* Ba3Cu2As4 (C2/m), (20-1) surface, ending in BaAs over As: r2SCAN+rVV10 surface energy 0.75 J/m²
* Sr2MgTeO6 (C2/m), (31-1) surface, ending in O over O: DFT-r2SCAN surface energy 1.40 J/m²
* lanthanum ditelluride(001) surface (P4/nmm), terminated by Te over La: r2SCAN+rVV10 surface energy 0.52 J/m²
* Ca2NiAl3(0001) surface (P6_3/mmc), terminated by a half-occupied layer of Ni over Ca: DFT-r2SCAN surface energy 1.19 J/m²
* copper sulfate(010) surface (Pnma), terminated by a half-occupied layer of Cu over O: DFT-r2SCAN surface energy 0.65 J/m²
* HoPt2Si(100) surface (Pnma), terminated by Ho over Si: DFT-r2SCAN surface energy 1.63 J/m²
* Cu3Sn (Pm-3m), (110) surface, ending in half a plane of Cu over CuSn: DFT-r2SCAN surface energy 0.94 J/m²
* BiAsSe(210) surface (Pnma), terminated by BiAsSe over BiAsSe: r2SCAN+rVV10 surface energy 0.66 J/m²
* AgPdF5 (Immm), (001) surface, ending in F over AgPdF3: DFT-r2SCAN surface energy 0.41 J/m²
* TaNiP(001) surface (Pnma), terminated by Ni over P: DFT-r2SCAN surface energy 2.28 J/m²
* nickel bismuthide(001) surface (Cmcm), terminated by a half-occupied layer of NiBi over NiBi: DFT-r2SCAN surface energy 0.88 J/m²
* Sr3Au4Sb2(010) surface (C2/m), terminated by Sr3Au4Sb2 over Sr3Au4Sb2: r2SCAN+rVV10 surface energy 0.97 J/m²
* Ca5Ni15B4(10-10) surface (P6_3/mmc), terminated by Ca5Ni5B2 over 8 Ni: DFT-r2SCAN surface energy 1.67 J/m²
* Zr2Nb2C3(20-1) surface (C2/m), terminated by Zr over C: DFT-r2SCAN surface energy 2.82 J/m²
* full-Heusler YPd2Sb(100) surface, terminated by a half-occupied layer of Pd over YSb: DFT-r2SCAN surface energy 1.02 J/m²
* zinc azide(001) surface (P2_1/c), terminated by N over N, N (out of 3 N), N, 2 N (out of 3 N), Zn and N: r2SCAN+rVV10 surface energy 0.25 J/m²